According to Boltzmann equation in the hybrid HSE06, LaBiMn4O12 [P-31m, #162] (temperature: 300) has an average phonon linewidth as a percentage of frequency at room temperature from a BTE calculation at the HSE06 level of 0.87 % and a proportion of lattice thermal conductivity due to interband phonon tunnelling at room temperature (Boltzmann transport, HSE06) of 3.83 %.